* the reaction Si3H8* → SiH3SiH2* + SiH3* on Si-terminated C49-TiSi2(021) (axes a < c < b): optB88-vdW//rev-vdW-DF2 (remark: not checked against measurements; an adsorbate has partly split) reaction energy (each species adsorbed separately) -1.16 eV
* N2H4(ads) → NH2NH(ads) + H(ads) on Rh(111) at a NH precoverage of 7.9 nm⁻², 1.01 nm² cell: RPBE//rev-vdW-DF2 (remark: not checked against measurements; the layer rearranges into a higher form than its reference, and a lower one may exist) reaction energy (each species adsorbed separately) 1.12 eV